compound  case  functional  remark  reactant adsorption energy before reaction (negative means binding) [eV]
amorphous SiO2 with 4.1 OH per nm²  etch step (*O)2Si(OH)2 + HF(g) → (*O)2SiF(OH) + H2O(g) (HF replacing OH), at a site where one Si atom starts bonded to O at 1.60, O at 1.63, O at 1.64, O at 1.64 Å, 1.45 nm² cell  HSE06-D3(BJ)//r2SCAN+rVV10  not checked against measurements; one patch of a glass that a learned potential made; one site of one small amorphous model; the surface is metastable, as it has a lower form  -0.74